DFT results

- cubic Ni2MnIn (Fm-3m, #225): DFT-r2SCAN magnetic moment 1.21 μB/atom [experiment: saturation moment per atom = 1.11 μB (L2_1)]